According to r²SCAN+rVV10, Ag1 S2 (C2/m) has a shortest S–S bond length of 2.03 Å and an Ag–S nearest-neighbor distance of 2.55 Å.
According to r²SCAN+rVV10, KHfCl14 (P1) has a 3p-projected electron count per K site in the occupied bands of 6.0, a mean energy of the filled potassium 3p states measured from the valence band edge of -11.66 eV, a 5d-projected electron count per Hf site in the occupied bands of 2.4, a 3p-projected electron count per Cl site in the occupied bands of 5.1 and a mean energy of the filled chlorine 3p states measured from the valence band edge of -1.97 eV.
According to r²SCAN+U, Fe1 O4 P1 (C2221) has an effective mass of electrons along the crystallographic b axis of 20 mₑ and an electron effective mass along a of 26 mₑ.
At the r²SCAN+rVV10 level, Ge1 Sb4 Te4 (P-3m1) (remark: metallic, and in good metals electrons carry most of the heat) shows a bulk-to-shear modulus ratio of 1.46, a longitudinal wave speed c_L of 3.32 km s⁻¹, a shear sound velocity of 1.98 km s⁻¹, an average sound velocity of 2.19 km s⁻¹, a Θ_D of 208 K and a minimum lattice thermal conductivity of 0.41 W/mK.